DFT results

formula	symmetry	system	theory	ΔE_f [eV]
Mg5Zn3	P63/mcm	neutral H at an interstitial site, 32-atom cell, from the pure elements	PBEsol	0.14